Simulation summary

SrLaSe2F [P4/nmm] was studied in r2SCAN+rVV10 shifted to the HSE06 gap, where its ordinary index no at 589 nm (E ⊥ c) equals 2.41 and its refractive index along the c axis at 589 nm equals 2.54.

Within r2SCAN+rVV10 shifted to the HSE06 gap, Na2CeCl6 [R-3, rhombohedral] is found to have an ordinary index no at 589 nm (E ⊥ c) of 1.85 and a refractive index along the c axis at 589 nm of 1.80.